First-principles data

DFT (r2SCAN) predicts that Na(i) in β-Mg2O4Si (remark: may include the filling of a band) has a binding energy of an extra sodium atom to the host lattice of -5.23 eV and an insertion voltage V_ins (one Na atom added) of -5.23 V.